Calculated properties

| compound | system | functional | remark | result |
|---|---|---|---|---|
| pristine Cu(111) | O atom (in O3Ru; bonded to Ru, and to 3 Cu of the surface; one of 2 alike) of the adsorbed product of the step RuO4 → RuO3* + O*, surface coverage 1.14 nm⁻² | r²SCAN+rVV10 | the product may have lower forms | bond length O-Ru 1.91 Å; shortest bond length O-Cu (to the surface) 1.98 Å; longest bond length O-Cu (to the surface) 2.14 Å; height above the adsorbate-free surface's top heavy atom 1.4 Å |
| Ru(0001), with a quarter layer of O in hcp hollows (2×2) | surface O atom (bonded to Ru, and to C of the adsorbate; 0.8 Å above the adsorbate-free surface's top heavy atom) beside reacted PhSH (split into C6H5S (on O and Ru) and H (on Ru)), coverage 0.99 per nm² | r²SCAN+rVV10 | other products may be lower | bond length O-Ru 1.98 Å; bond length O-C (to the adsorbate) 1.39 Å |